At the r2SCAN-D4/SMD//B3LYP-D4 level, the aqueous cleavage of the Ge-O bond of GeH2(GeH3)-OH (a cluster model of germanium) by H2O2 (keeping its O-O bond) (3 further explicit waters, etchant at 1 mol/L, associative path) (remark: this method missed its lab check; in ωB97M-V/SMD it lies below a neighboring minimum, so is no barrier from that side) shows a Gibbs energy of the first transition state relative to the separated reactants (Ge-O forms and 2 H transfers, 25 °C) of 73.7 kJ/mol and a Gibbs energy of the second transition state relative to the separated reactants (Ge-O breaks and 2 H transfers, 25 °C) of 74.4 kJ/mol.

At the r2SCAN-D4/SMD//B3LYP-D4 level, the reaction in water in which HO$_{2}$⁻ oxidizes the Ge-H bond of Ge(SiH$_{3}$)F$_{2}$-H (a molecular model of SiGe) (3 further explicit waters, etchant at 1 mol/L, multistep oxidation) (remark: this method missed its lab check; no saddle was found, so a constrained structure stands in for it) shows a Gibbs energy of the first transition state relative to the separated reactants (Ge-O forms, 25 °C) of 11.9 kJ/mol.

According to r2SCAN-D4/SMD//B3LYP-D4, aqueous-phase scission of the germanium–silicon bond in GeH(SiH$_{3}$)F-SiH$_{3}$ (a molecular model for SiGe) by HF (3 further explicit waters, etchant at 1 mol/L, associative path) (remark: this method missed its lab check; in ωB97M-V/SMD it lies below a neighboring minimum, so is no barrier from that side) has a Gibbs energy of the first transition state relative to the separated reactants (Ge-F forms and 2 H transfers, 25 °C) of 26.9 kJ/mol.

According to PBE0-D3(BJ)/SMD//B3LYP-D4, the reaction of water with Si(OH)$_{2}$F–CH$_{2}$SiH$_{3}$ (model compound for SiC or SiCO) that cleaves the Si–C linkage in aqueous solution (3 further explicit waters, in pure water, associative path) (remark: this method missed its lab check; in ωB97M-V/SMD it lies below a neighboring minimum, so is no barrier from that side) has a Gibbs energy of the first transition state relative to the separated reactants (Si-O forms and 3 H transfers, 25 °C) of 74.0 kJ/mol.

At the ωB97M-V/C-PCM//B3LYP-D4 level, the aqueous cleavage of the Si-O bond of Si(OSi(OH)3)2F-OSi(OH)3 (a cluster model of SiO2) by water (helped by H3PO4) (3 further explicit waters, etchant at 1 mol/L, associative path) (remark: this method missed its lab check; in ωB97M-V/SMD it lies below a neighboring minimum, so is no barrier from that side) shows a Gibbs energy of the first transition state relative to the separated reactants (Si-O forms, 25 °C) of 50.9 kJ/mol, a Gibbs energy of the second transition state relative to the separated reactants (H transfer, 25 °C) of 59.6 kJ/mol and a Gibbs energy of the third transition state relative to the separated reactants (H transfer, 25 °C) of 61.0 kJ/mol.

According to LC-ωPBE-D3(BJ)/SMD//B3LYP-D4, Si–Si bond cleavage by aqueous F⁻ at the (100)-like SiF$_{2}$-Si edge site of the H-terminated Si10 cage cluster (3 further explicit waters, etchant at 1 mol/L, associative path) (remark: this method missed its lab check; no saddle was found, so a constrained structure stands in for it; in ωB97M-V/SMD it lies below a neighboring minimum, so is no barrier from that side) has a Gibbs energy of the first transition state relative to the separated reactants (Si-F forms, 25 °C) of 33.4 kJ/mol.

At the PBE0-D3(BJ)/SMD//B3LYP-D4 level, Ge–Sn oxidation by H$_{2}$O$_{2}$(aq) in GeSn modeled as the GeF$_{3}$-SnH$_{3}$ cluster (3 further explicit waters, etchant at 1 mol/L, multistep oxidation) (remark: this method missed its lab check; the vibrations don't confirm a saddle) shows a Gibbs energy of the first transition state relative to the separated reactants (Sn-O forms, 25 °C) of 41.8 kJ/mol.

According to LC-ωPBE-D3(BJ)/SMD//B3LYP-D4, the aqueous reaction in which H$_{2}$O$_{2}$ oxidizes SiH$_{2}$F-H at its Si–H bond (3 further explicit waters, etchant at 1 mol/L, multistep oxidation) (remark: this method missed its lab check; no saddle was found, so a constrained structure stands in for it; in ωB97M-V/SMD it lies below a neighboring minimum, so is no barrier from that side) has a Gibbs energy of the first transition state relative to the separated reactants (Si-O forms, 25 °C) of 24.6 kJ/mol.